Simulation summary

| Compound | Space group | Case | measured | Functional | Remark | Total magnetic moment per atom [Bohr magnetons per atom] |
|---|---|---|---|---|---|---|
| Rb2KFe2O4 | Cmcm, #63 | - | - | r²SCAN | - | 0.1 |
| ReFe3Ge8 | C222, #21 | - | - | optB88-vdW | - | 0.3 |
| Sr2RuNbO6 | C2/m | - | - | RPBE | - | 0.1 |
| VHfSSe3 | P3m1, #156 | - | - | RPBE | - | 0.2 |
| RuCo2Cu | C2/m, #12 | - | - | PBEsol | not the ground state | 0.6 |
| Cr2ZrCN2 | I4mm | -2.4% biaxial strain in the (001) plane | - | LDA | - | 0.6 |
| ScVBr6 | P-31m, #162 | in the ScVCl6 lattice | - | HSE06 | - | 0.2 |
| MoVS4 | P-6m2, #187 | - | - | optB88-vdW | - | 0.1 |
| Li2CoV3O10 | Pm, #6 | - | - | r²SCAN | - | 0.2 |
| CrVO4-type PVO4 | Cmcm | spins alternating (001) planes | - | PBE | - | 0.0 |
| ScRuAl2O6 | R3, #146 | - | - | PBEsol | - | 0.1 |
| CoCd2TeO6 | Fm-3m | - | - | PBEsol | - | 0.3 |
| V10BGe6 | P-31m, #162 | - | - | PBE | - | 0.0 |
| CrNbN2 | P-6m2, #187 | - | - | r²SCAN | not the ground state | 0.4 |
| CuInBr4 | P3m1, #156 | - | - | r2SCAN+D4 | - | 0.1 |
| HfV | Cmmm, #65 | in the TaV lattice | - | WC | - | 0.0 |
| NiClI | - | two-dimensional crystal, in-plane strain: -1.2%, biaxial | - | PBEsol | doubtful | 0.6 |
| PtRhCo2 | P2/m | - | - | WC | - | 1.1 |
| monoclinic iron(III) niobate | P2/c, #13 | - | - | r²SCAN | not the ground state | 0.8 |
| FeRu | Pm-3m, #221 | - | - | PBEsol | - | 0.0 |
| La3NiMnO8 | Cmcm, #63 | - | - | r²SCAN | - | 0.0 |
| EuPbTi2O6 | I-42m, #121 | - | - | HSE06 | - | 0.7 |
| Y6Fe4Pd13 | Im-3m, #229 | - | - | PBE | - | 0.6 |
| Bi2RuFeO6 | P4/mmm, #123 | - | - | r²SCAN | - | 0.6 |
| Fe2GeSi | P-6m2 | +3% biaxial strain in the (0001) plane, other dimensions held | unstrained FeSi0.5Ge0.5 (alloy, P213): saturation moment per atom = 0.1 μB (polycrystal, spontaneous moment) | PBE | - | 0.6 |
| Ti3VO8 | C222, #21 | - | - | PBE | - | 0.1 |
| Mn3Co3Ge2 | Amm2, #38 | - | - | vdW-DF-cx | - | 1.0 |
| RuFeGa2 | P4/mmm, #123 | at 6 GPa | - | PBEsol | doubtful | 0.3 |
| MnNiSeTe | P3m1, #156 | in the MnZnSeTe lattice | - | LDA | doubtful | 0.8 |
| Fe3NiB2 | Fmm2, #42 | under +2.4% shear between [100] and [010] | - | PBEsol | - | 1.0 |
| RuIrCo | P3m1, #156 | ε_[11-20] = +2%, uniaxial | - | AM05 | - | 0.0 |
| hcp nickel | - | at 4.5 GPa | Ni (fcc, Fm-3m) at ambient pressure: saturation moment per atom = 0.61 μB | LDA (VWN) | - | 0.6 |